First-principles data

low-density amorphous InGaZnO4 (5.53 g/cm³), Ga atom (bonded to 4 O at 1.83 to 1.98 Å), defect-free, melt-quenched sample 6 by DFT-r2SCAN (remark: such values missed their lab check; a learned potential made the glass) → C_Q(⁷¹Ga) 21.3 MHz, quadrupolar asymmetry parameter η_Q 0.60
transformation of CH3C(O)OOH plus GeHF(GeH3)2 into CH3COOH plus GeHF(GeH3)(OGeH3) under aqueous conditions, 1 M undissociated species in pure water, implicit solvent only by ωB97M-V/C-PCM//B3LYP-D4 (remark: checked against only a few measurements) → free-energy change ΔG from reactants to products at 25 °C -363.6 kJ mol⁻¹
OH-terminated α-cristobalite SiO2(101), 4.9 single SiOH/nm², reaction O-AlMe(OiPr)* + H2O + H2O → O-Al(OH)(OiPr)* + CH4 + H2O (co-reactant's ligand exchange; following O-H* + AlMe2(OiPr) → O-AlMe(OiPr)* + CH4; the grafted Al is bonded to one O and one OH of the surface), surface supercell of 1.63 nm² by rev-vdW-DF2//r2SCAN+rVV10 (remark: r2SCAN+rVV10 missed its lab check on barriers) → surface reaction barrier from the adsorbed reactant, E_act 1.11 eV, energy of the transition state above the separated reactants -0.39 eV, reverse barrier from the adsorbed products 1.61 eV
amorphous Al2O3 with 7.2 OH/nm², reaction O-H* + SiPh(OMe)3 → O-SiPh(OMe)2* + MeOH (SiPh(OMe)3 = trimethoxy(phenyl)silane), supercell area of 2.22 nm² by rev-vdW-DF2//r2SCAN+rVV10 (remark: r2SCAN+rVV10 missed its lab check on barriers; a higher saddle may lie on the way; a lower path may exist; an unconfirmed saddle; one patch of a glass that a learned potential made; the saddle may be that of another motion; the slab has a lower form) → E_TS − E_IS, with the adsorbed state as initial state (IS) 0.40 eV, saddle-point energy relative to the isolated reactants -1.07 eV